First-principles data

## epsilon-FeSi-type NiSi (001) surface, 8.9 Å thin film
PBE results
vacuum work function: 4.82 eV
experimental value: NiSi (Pnma): work function 4.84 eV

## MoFeAl [I4mm], (100) surface, 5.7 Å film
PBE results
remark: doubtful
DOS within ~0.2 eV of E<sub>F</sub>: 1.116 states/eV per atom

## Ag (11-20) surface [R-3m], 4.3 Å thin film
MEAM (force field) results
surface energy per unit area: 0.96 J/m^2
experimental value: Ag (Fm-3m): mean surface energy 1.14 J/m²

## LiCa2Mg [Fm-3m], (110) surface, 11.2 Å film
PBE results
mean nearest-neighbour distance: 3.323 angstrom
distance between the top and bottom atomic planes of the slab: 8.272 angstrom
min. internuclear distance: 3.312 angstrom

## CGeSi<sub>4</sub> [Imm2]
PBEsol results
atomic volume: 16.7 Å³/atom

## CSi<sub>3</sub> [P-4m2]
vdW-DF results
DOS within ~0.4 eV of E<sub>F</sub>: 0.098 states/eV per atom

## VCsBr<sub>3</sub> (11-20) surface [P6<sub>3</sub>/mmc], 14.9 Å thin film
PBE results
remark: not the ground state
VBM depth below vacuum: 2.92 eV

## Rh<sub>2</sub>LiSi<sub>2</sub> [P4/mbm], Ge dopant on a Si site (Ge<sub>Si</sub>), substituted fraction x = 1/12
r2SCAN+SOC results
DOS within ~0.4 eV of E<sub>F</sub>: 0.239 states/eV per atom

## Ni<sub>4</sub>HfAsP [Cmmm]
PET-OMat-S (machine-learned potential) results
E<sub>f</sub>: -0.63 eV atom⁻¹

## Ga2TeSe [P-3m1], sheet, 2 layers
LDA results
VBM depth below vacuum: 4.94 eV

## NaCl-type MgSe (110) surface, 5.8 Å thin film
vdW-DF results
surface energy per unit area: 0.92 J/m^2

## GeBi<sub>2</sub>SeTe<sub>3</sub> [R3m]
LAK results
theoretical smallest direct gap: 0.460 eV

## chalcopyrite ZnGeP2 [I-42d], (110) surface, 9.7 Å film
PBE results
mean nearest-neighbour distance: 2.331 angstrom
distance between the top and bottom atomic planes of the slab: 8.507 angstrom
min. internuclear distance: 2.241 angstrom

## RuC<sub>2</sub> [Pmmn], neutral O in an interstitial position (O<sub>i</sub>), 24 atoms per supercell
SCAN results
DOS within ~0.4 eV of E<sub>F</sub>: 0.452 states/eV per atom

## RuNiCo<sub>2</sub>Si<sub>8</sub> [I4/mmm]
PET-OMat-S (machine-learned potential) results
arithmetic mean of the Voigt and Reuss shear moduli: 53.88 GPa
isotropic Young's modulus in the Voigt–Reuss–Hill (VRH) scheme: 145.3 GPa
Γ-point frequency of the computational cell's topmost phonon branch: 387.2 cm^-1
mixing energy relative to CoNiSi<sub>4</sub> and CoRuSi<sub>4</sub> in the P4/mmm structure: -2.417 meV atom⁻¹

## AlN, isolated sheet
PBE results
VBM depth below vacuum: 5.32 eV

## CoRh, (001)-oriented film, approximately 8 Å in thickness, {10-11}-oriented in the parent hexagonal frame, ruthenium in place of the outermost cobalt
PBE results
DOS within ~0.2 eV of E<sub>F</sub>: 1.546 states/eV per atom
spin polarization P close to the Fermi level: -0.03 %
maximum local spin moment: 1.384 μ_B

## Na2H6SeSO10 [P1], sodium-site mercury (site 1 of 2), 1 in 4
r2SCAN results
total spin magnetic moment of the cell: 1 μ_B
maximum local spin moment: 0.265 μ_B

## Zn<sub>6</sub>SSe<sub>5</sub> [P1], As dopant on a Se site (As<sub>Se</sub>) (site 2 of 5), substituted fraction x = 1/10
PET-OMAD-S+D3(BJ) (machine-learned potential) results
ΔE<sub>sub</sub>: 1.91 eV

## SnGe<sub>5</sub>Si<sub>2</sub> [P3m1], neutral Ge-site vacancy (V<sub>Ge</sub>) (next to 3 Si and 1 Sn), 32 atoms per supercell
r2SCAN results
DOS within ~0.4 eV of E<sub>F</sub>: 0.197 states/eV per atom

## TiZrN<sub>2</sub> [R-3m]
PBE results
atomic volume: 10.9 Å³/atom

## Ta2CrWN4 [Pm]
MS2 results
DOS within ~0.4 eV of E<sub>F</sub>: 0.288 states/eV per atom
spin polarization P close to the Fermi level: 62.93 %
maximum local spin moment: 1.831 μ_B

## TaMoS2Te2 [P-6m2], neutral Te-on-Ta antisite, 24-atom cell
PBE+D3(BJ) results
remark: doubtful
DOS within ~0.4 eV of E<sub>F</sub>: 0.384 states/eV per atom

## NiFe<sub>2</sub>MnB<sub>2</sub> [Fmm2], Li dopant on a Ni site (Li<sub>Ni</sub>), substituted fraction x = 1/6
PBEsol results
DOS within ~0.4 eV of E<sub>F</sub>: 0.729 states/eV per atom
spin polarization P close to the Fermi level: 4.54 %
total spin magnetic moment of the cell: 32.27 μ_B
maximum local spin moment: 1.968 μ_B